When Sb substituting for Se (6-fold site) in Cs2Se2O5 (P1) (1 in 6) is calculated with PBEsol, the net spin moment of the cell is 1 μB and the largest spin moment on one atom is 0.269 μB.
When a vanadium-on-Mg substitution in magnesium germanium arsenide (I-42d) (on 1 of 10 sublattice sites) is calculated with r2SCAN+rVV10, the net spin moment of the cell is 3 μB and the largest spin moment on one atom is 2.360 μB.
When Ru substituting for Zn in Zn2SiO4 (I-42d) (1 in 16) is calculated with AM05 (remark: doubtful: a missing or small moment may come from starting with too little spin, or none), the net spin moment of the cell is 2 μB and the largest spin moment on one atom is 1.540 μB.
When a Bi-on-Si substitution (Bi$_{\mathrm{Si}}$) in AlSiCN (P3m1) (on 1 of 18 sublattice sites) is calculated with r²SCAN, the net spin moment of the cell is 1 μB and the largest spin moment on one atom is 0.208 μB.
We ran r2SCAN+rVV10 on a neutral Al-on-Ga antisite in MnGaAlO4 (Cmcm) (28-atom cell) (remark: not the ground state) and found that its net spin moment of the cell is 20 μB and its largest spin moment on one atom is 4.428 μB.
When an O-on-F substitution (O$_{\mathrm{F}}$) (site 3 of 3) in SrGaF$_5$ (C2/c) (on 1 of 20 sublattice sites) is calculated with PBEsol, the net spin moment of the cell is 1 μB and the largest spin moment on one atom is 0.805 μB.
We ran r2SCAN+rVV10 on a Rh-on-Zn substitution (Rh$_{\mathrm{Zn}}$) in zinc telluride (P6$_4$22) (on 1 of 12 sublattice sites) and found that its net spin moment of the cell is 1 μB and its largest spin moment on one atom is 0.652 μB.
We ran optB88-vdW on a Sn-on-Nb substitution (Sn$_{\mathrm{Nb}}$) in wolframite-type scandium niobate (on 1 of 8 sublattice sites) and found that its net spin moment of the cell is 0.999 μB and its largest spin moment on one atom is 0.182 μB.
When a Mo-on-Si substitution (Mo$_{\mathrm{Si}}$) in monoclinic Cu$_2$SiS$_3$ (on 1 of 6 sublattice sites) is calculated with mTASK, the net spin moment of the cell is 2 μB and the largest spin moment on one atom is 1.812 μB.
We ran r2SCAN+rVV10 on a Cu-on-Cr substitution (Cu$_{\mathrm{Cr}}$) in CrPt$_6$In (P4/mmm) (on 1 of 4 sublattice sites) (remark: doubtful) and found that its net spin moment of the cell is 8.211 μB.
When a Ca-on-Rb substitution (Ca$_{\mathrm{Rb}}$) in RbBaBr$_3$ (Pmmn) (on 1 of 6 sublattice sites) is calculated with r²SCAN, the net spin moment of the cell is 1 μB and the largest spin moment on one atom is 0.075 μB.
We ran AM05 on Sb substituting for Zn in MgZnS2 (P-4m2) (1 in 8) and found that its net spin moment of the cell is 0.998 μB and its largest spin moment on one atom is 0.231 μB.
We ran PBEsol+D3(BJ) on a Lu-on-Ca substitution (Lu$_{\mathrm{Ca}}$) (site 1 of 2) in NaCa$_2$AgBr$_6$ (R3) (on 1 of 6 sublattice sites) (remark: doubtful: the moment doesn't fit the electron count, so bands are partly filled on this k-mesh) and found that its net spin moment of the cell is 0.778 μB and its largest spin moment on one atom is 0.167 μB.
When a Ru-on-Fe substitution (Ru$_{\mathrm{Fe}}$) in FeCo$_5$ (P-62m) (on 1 of 6 sublattice sites) is calculated with vdW-DF-cx (remark: doubtful), the net spin moment of the cell is 58.94 μB.
When a Pb-on-As substitution (Pb$_{\mathrm{As}}$) in Rb$_2$AsP$_2$ (Fmmm) (on 1 of 6 sublattice sites) is calculated with PBEsol (remark: doubtful), the net spin moment of the cell is 0.309 μB and the largest spin moment on one atom is 0.036 μB.
When a neutral vacant F site (Va$_{\mathrm{F}}$) (site 2 of 3) in Li$_2$MoOF$_5$ (Cm) (cell size N$_{atoms}$ = 27) is calculated with PBEsol, the net spin moment of the cell is 4 μB.